Simulation summary

| Compound | Space group | Functional | Remark | Formation energy [eV per atom] | experimental value |
|---|---|---|---|---|---|
| BiPt<sub>2</sub>Y<sub>2</sub> | P4/mbm | PET-OMAD-S (machine-learned potential) | - | -1.10 | - |
| InTi<sub>4</sub>SiC<sub>2</sub> | P-6m2 | DFT (r2SCAN) | - | -0.86 | - |
| MgFr<sub>2</sub>SeS | Ima2 | PET-MAD-S 1.6 (machine-learned potential) | - | -1.41 | - |
| GaO (gallium monoxide) | Immm | SCAN+rVV10 | doubtful: it includes the strain energy of another functional's geometry | -1.72 | - |
| ScPo (scandium polonide) | P6<sub>3</sub>/mmc | r2SCAN+D3(BJ) | - | -0.84 | - |
| PrCu2Sn2 | P4/nmm | MACE-MPA-0 (machine-learned potential) | - | -0.43 | - |
| Fe<sub>5</sub>Ta<sub>4</sub>Sc | P4/mmm | hybrid DFT (HSE06) | doubtful: it includes the strain energy of another functional's geometry | 0.16 | - |
| tialite (aluminum titanate) | - | DFT-PBEsol | - | -3.13 | formation enthalpy -629.9 kcal/mol (298 K) |
| Ni<sub>2</sub>Ti<sub>6</sub>N | C2/m | OFR2 | doubtful: it includes the strain energy of another functional's geometry | -0.69 | - |
| In<sub>2</sub>Ag<sub>2</sub>TeS<sub>3</sub> | C2 | PET-MAD-S 1.6 (machine-learned potential) | - | -0.52 | - |
| Zn<sub>2</sub>HgS<sub>2</sub>Se | R3m | hybrid DFT (HSE06) | - | -0.67 | - |
| Pd<sub>2</sub>Pt<sub>2</sub>WMo | Pmm2 | DFT (r2SCAN) | doubtful: it includes the strain energy of another functional's geometry | -0.22 | - |